DFT results

MS0 gives Zn2Cd3In2S8 (F222) (remark: doubtful: it includes the strain energy of another functional's geometry) an energy of mixing from Zn5In2S8 and Cd5In2S8 in the I-4m2 structure of 6.844 meV/atom.